Calculated properties

C on O's site in monoclinic ZrO2 (P21/c) (charge +3, spin 1/2, on the O site with 3 Zr at a mean 2.09 Å, about C1 symmetry, nucleus: Zr with 6 O at 2.03 to 2.32 Å and 1 C at 2.48 Å, 2.48 Å from the atom with the most spin) was studied in PBEsol on HSE06 geometries, where its quadrupolar coupling constant of ⁹¹Zr equals -32.2 MHz and its Voronoi atomic spin population ρ equals 0.068 electrons.
Within PBEsol on HSE06 geometries, an O vacancy in HfZrO4 (Pc) (polar orthorhombic phase, Hf and Zr in alternate (001) planes, charge +1, spin 1/2, on the O site with 1 Hf and 2 Zr at a mean 2.11 Å, about C1 symmetry, nucleus: Zr with 6 O at 2.10 to 2.22 Å, with the most spin) is found to have a quadrupolar coupling constant of ⁹¹Zr of -55.6 MHz and a Voronoi atomic spin population ρ of 0.259 electrons.
Within PBEsol on HSE06 geometries, a Si vacancy in zircon-type ZrSiO4 (charge -3, spin 1/2, about Cs symmetry, nucleus: Zr with 8 O at 2.06 to 2.27 Å, 2.06 Å from the atom with the most spin) (remark: this charge is never the stable one; the sign means little, as η is near 1) is found to have a quadrupolar coupling constant of ⁹¹Zr of 30.3 MHz.